Compound & Space group & Case & Theory & Remark & Result & measured \\
\hline
β-tin Si & I4$_{1}$/amd, no. 141 & - & PET-OMat-S (machine-learned potential) & without LO-TO splitting & highest-frequency Γ mode without LO–TO splitting 313 cm⁻¹ & Si (Fd-3m): highest zone-centre phonon 520 cm⁻¹ (Raman scattering) \\
AlB$_{2}$N$_{3}$ & P6$_{3}$mc, no. 186 & (0001) in-plane biaxial strain of -0.5% & DFT (LDA) & - & wavenumber of the lowest-lying optical phonon at the Brillouin zone centre (negative if imaginary) 120.9 cm⁻¹; direction-averaged optical dielectric constant 4.841 & - \\
Co-Ni-Cu compound CoNi$_{2}$Cu & P2/m, no. 10 & -1.6% strain applied along the [010] axis & DFT-PBE & - & magnetic moment per atom 0.7 μB per atom & - \\
ordered Na$_{2}$AuSb$_{0.5}$As$_{0.5}$ & Amm2, no. 38 & (100) in-plane biaxial strain of -1.5% & DFT-PBE & - & maximum first-shell Au–neighbour separation r$_{max}$ 3.054 Å; strain along the (100) plane normal 1.330 % & - \\
ordered Ba$_{0.5}$Sr$_{0.5}$ZrO$_{3}$ & P4/mmm, no. 123 & under 3 GPa pressure & HSE06@PBE & - & theoretical band gap 5.1 eV & - \\
ordered HfGe$_{0.5}$Si$_{0.5}$O$_{4}$ & Pm, no. 6 & sheared by +4.5% between the [001] and [010] axes & DFT-PBEsol & - & theoretical direct band gap 2.548 eV & - \\
CrPS$_{4}$ & - & 2D sheet & DFT-HSE06 & - & maximum local spin moment 3.028 Bohr magnetons & - \\
PbTiCSn & Pmm2, no. 25 & - & PBE+D3(BJ) & - & maximum first-shell Sn–neighbour separation r$_{max}$ 2.152 Å & - \\
Mg2GeSiO6 & R3 & - & DFT (LDA) & doubtful: it includes the strain energy of another functional's geometry & heat of formation -2.8 eV per atom & - \\
silver iron vanadium oxide Ag$_{3}$Fe$_{2}$VO$_{6}$ & C2/m, no. 12 & - & PBE+U & - & maximum local spin moment 4.280 Bohr magnetons & - \\
Ni-Pd-In compound Ni$_{2}$PdIn$_{3}$ & Cmmm, no. 65 & (001) in-plane biaxial strain of +2% & DFT-r2SCAN & - & maximum first-shell Pd–neighbour separation r$_{max}$ 2.760 Å; strain along the (001) plane normal -1.260 % & - \\
indium telluride InTe & - & 2D sheet, under an in-plane biaxial strain of +2% & HSE03 & - & theoretical direct band gap 1.517 eV & - \\